First-principles data

PBEsol predicts that YSc6AlN8 in Cmmm has a Hill-averaged shear modulus G_H of 150.5 GPa, an aggregate Young's modulus Y (VRH) of 363.8 GPa, a Hill-averaged Poisson ratio of 0.209, a longitudinal wave velocity of the polycrystalline aggregate of 9.422 km/s, a transverse sound velocity v_t of the polycrystalline aggregate of 5.715 km/s and an elastic Debye temperature θ_D of 840.1 K.
PET-OMat-S (machine-learned potential) predicts that Ga5AlN2As4 in #156 has a Hill-averaged shear modulus G_H of 34.16 GPa, an aggregate Young's modulus Y (VRH) of 88.72 GPa, a stiffness matrix element C11 of 109.6 GPa, a stiffness matrix element C12 of 58.40 GPa, a stiffness matrix element C13 of 40.02 GPa and a stiffness matrix element C33 of 169.0 GPa.
SevenNet-0 (machine-learned potential) predicts that CuAl4InO8 in R3m has a Hill-averaged shear modulus G_H of 74.88 GPa, an aggregate Young's modulus Y (VRH) of 197.7 GPa, a stiffness matrix element C11 of 280.1 GPa, a stiffness matrix element C12 of 123.9 GPa, a stiffness matrix element C13 of 124.6 GPa and a stiffness matrix element C33 of 351.2 GPa.
PET-OMat-S (machine-learned potential) gives TaNbPd2 in P4/mmm a Hill-averaged shear modulus G_H of 79.87 GPa, an aggregate Young's modulus Y (VRH) of 210.4 GPa, a stiffness matrix element C11 of 255.2 GPa, a stiffness matrix element C12 of 216.8 GPa, a stiffness matrix element C13 of 110.0 GPa and a stiffness matrix element C33 of 339.9 GPa.
PET-OMat-S (machine-learned potential) gives CoPtGe2Si2 in #166 a Hill-averaged shear modulus G_H of 32.10 GPa, an aggregate Young's modulus Y (VRH) of 88.85 GPa, a stiffness matrix element C11 of 168.2 GPa, a stiffness matrix element C12 of 100.1 GPa, a stiffness matrix element C13 of 110.9 GPa and a stiffness matrix element C33 of 169.2 GPa.
PET-MAD-S 1.6 (machine-learned potential) predicts that In6PAs2Sb3 in #156 has a Hill-averaged shear modulus G_H of 22.49 GPa, an aggregate Young's modulus Y (VRH) of 58.56 GPa, a stiffness matrix element C11 of 82.56 GPa, a stiffness matrix element C12 of 33.35 GPa, a stiffness matrix element C13 of 29.87 GPa and a stiffness matrix element C33 of 92.65 GPa.
GFN1-xTB (tight binding) predicts that Pd7Cu in #225 has a Hill-averaged shear modulus G_H of 22.16 GPa, an aggregate Young's modulus Y (VRH) of 63.12 GPa, a stiffness matrix element C11 of 156.4 GPa, a stiffness matrix element C12 of 128.8 GPa, a stiffness matrix element C44 of 30.47 GPa and a Hill-averaged Poisson ratio of 0.424.
PET-MAD-S 1.6+D3(BJ) (machine-learned potential) predicts that PdO2 in #164 has a Hill-averaged shear modulus G_H of 45.78 GPa, an aggregate Young's modulus Y (VRH) of 113.8 GPa, a stiffness matrix element C11 of 302.8 GPa, a stiffness matrix element C12 of 95.43 GPa, a stiffness matrix element C13 of 42.37 GPa and a stiffness matrix element C33 of 36.54 GPa.
PET-OMat-S (machine-learned potential) predicts that Y3Ru2In in #123 has a Hill-averaged shear modulus G_H of 38.38 GPa, an aggregate Young's modulus Y (VRH) of 99.73 GPa, a stiffness matrix element C11 of 155.7 GPa, a stiffness matrix element C12 of 58.77 GPa, a stiffness matrix element C13 of 49.83 GPa and a stiffness matrix element C33 of 123.0 GPa.
MACE-MPA-0 (machine-learned potential) gives Sn11C in #156 a Hill-averaged shear modulus G_H of 11.50 GPa, an aggregate Young's modulus Y (VRH) of 31.53 GPa, a stiffness matrix element C11 of 55.31 GPa, a stiffness matrix element C12 of 36.45 GPa, a stiffness matrix element C13 of 28.63 GPa and a stiffness matrix element C33 of 68.97 GPa.
PET-OMat-S (machine-learned potential) gives Mn2CrSn in #216 a Hill-averaged shear modulus G_H of 34.96 GPa, an aggregate Young's modulus Y (VRH) of 90.94 GPa, a stiffness matrix element C11 of 90.45 GPa, a stiffness matrix element C12 of 68.71 GPa, a stiffness matrix element C44 of 72.33 GPa and a Hill-averaged Poisson ratio of 0.300.
PET-OMAD-S (machine-learned potential) predicts that Y2AgGe in Amm2 has a Hill-averaged shear modulus G_H of 39.07 GPa, an aggregate Young's modulus Y (VRH) of 99.79 GPa, a Hill-averaged Poisson ratio of 0.277, a longitudinal wave velocity of the polycrystalline aggregate of 4.450 km/s, a transverse sound velocity v_t of the polycrystalline aggregate of 2.471 km/s and an elastic Debye temperature θ_D of 287.1 K.
PBEsol predicts that MgZrO3 in R-3c has a Hill-averaged shear modulus G_H of 83.21 GPa, an aggregate Young's modulus Y (VRH) of 216.5 GPa, a stiffness matrix element C11 of 337.0 GPa, a stiffness matrix element C12 of 167.8 GPa, a stiffness matrix element C13 of 112.7 GPa and a stiffness matrix element C33 of 225.2 GPa.
PBEsol predicts that Ag3SeO4F in #215 has a Hill-averaged shear modulus G_H of 3.20 GPa, an aggregate Young's modulus Y (VRH) of 9.46 GPa, a stiffness matrix element C11 of 76.63 GPa, a stiffness matrix element C12 of 71.77 GPa, a stiffness matrix element C44 of 3.85 GPa and a Hill-averaged Poisson ratio of 0.478.
SevenNet-0 (machine-learned potential) gives Fe2CoSn3 in #65 a Hill-averaged shear modulus G_H of 35.87 GPa, an aggregate Young's modulus Y (VRH) of 96.55 GPa, a Hill-averaged Poisson ratio of 0.346, a longitudinal wave velocity of the polycrystalline aggregate of 4.300 km/s, a transverse sound velocity v_t of the polycrystalline aggregate of 2.087 km/s and an elastic Debye temperature θ_D of 267.9 K.
PBEsol gives Sb2O2Se in #139 a Hill-averaged shear modulus G_H of 22.26 GPa, an aggregate Young's modulus Y (VRH) of 61.94 GPa, a stiffness matrix element C11 of 178.1 GPa, a stiffness matrix element C12 of 94.55 GPa, a stiffness matrix element C13 of 49.78 GPa and a stiffness matrix element C33 of 134.5 GPa.
GFN1-xTB (tight binding) predicts that Ga5As4Sb in #8 has a Hill-averaged shear modulus G_H of 27.75 GPa, an aggregate Young's modulus Y (VRH) of 71.43 GPa, a Hill-averaged Poisson ratio of 0.287, a calculated Vickers hardness (empirical relation) of 4.191 GPa, a longitudinal wave velocity of the polycrystalline aggregate of 4.261 km/s and a transverse sound velocity v_t of the polycrystalline aggregate of 2.329 km/s.
r²SCAN gives Al3PTe2 in I4/mmm a Hill-averaged shear modulus G_H of 25.80 GPa, an aggregate Young's modulus Y (VRH) of 63.18 GPa, a stiffness matrix element C11 of 158.7 GPa, a stiffness matrix element C12 of 20.00 GPa, a stiffness matrix element C13 of 14.01 GPa and a stiffness matrix element C33 of 29.84 GPa.
r²SCAN gives GdYO2F2 in #12 a Hill-averaged shear modulus G_H of 66.89 GPa, an aggregate Young's modulus Y (VRH) of 173.7 GPa, a max. Γ phonon freq. (computed cell) of 560.7 cm^-1, a highest spin moment of any atom of 6.922 μB, a ΔE_mix vs. R-3m GdOF and R-3m YOF of 1.861 meV/atom and a Hill-averaged Poisson ratio of 0.298.
PET-OMat-S (machine-learned potential) gives Mg2Ru2P in P4/mbm a Hill-averaged shear modulus G_H of 51.49 GPa, an aggregate Young's modulus Y (VRH) of 136.3 GPa, a stiffness matrix element C11 of 241.3 GPa, a stiffness matrix element C12 of 177.7 GPa, a stiffness matrix element C13 of 53.00 GPa and a stiffness matrix element C33 of 173.3 GPa.
PET-OMAD-S (machine-learned potential) gives In2Ga5As6Sb in #160 a Hill-averaged shear modulus G_H of 29.50 GPa, an aggregate Young's modulus Y (VRH) of 75.49 GPa, a stiffness matrix element C11 of 102.1 GPa, a stiffness matrix element C12 of 36.58 GPa, a stiffness matrix element C13 of 30.15 GPa and a stiffness matrix element C33 of 115.5 GPa.
SevenNet-0 (machine-learned potential) predicts that TiMoNi2Zn2 in P-3m1 has a Hill-averaged shear modulus G_H of 37.89 GPa, an aggregate Young's modulus Y (VRH) of 105.7 GPa, a stiffness matrix element C11 of 234.2 GPa, a stiffness matrix element C12 of 138.7 GPa, a stiffness matrix element C13 of 120.1 GPa and a stiffness matrix element C33 of 286.9 GPa.
PET-OMAD-S (machine-learned potential) predicts that Y4Ge2N in I4/mmm has a Hill-averaged shear modulus G_H of 50.28 GPa, an aggregate Young's modulus Y (VRH) of 125.9 GPa, a stiffness matrix element C11 of 186.8 GPa, a stiffness matrix element C12 of 31.92 GPa, a stiffness matrix element C13 of 41.44 GPa and a stiffness matrix element C33 of 158.6 GPa.
PET-OMat-S (machine-learned potential) gives TaCoNiCu in #47 a Hill-averaged shear modulus G_H of 57.55 GPa, an aggregate Young's modulus Y (VRH) of 157.5 GPa, a Hill-averaged Poisson ratio of 0.368, a longitudinal wave velocity of the polycrystalline aggregate of 4.814 km/s, a transverse sound velocity v_t of the polycrystalline aggregate of 2.198 km/s and an elastic Debye temperature θ_D of 316.8 K.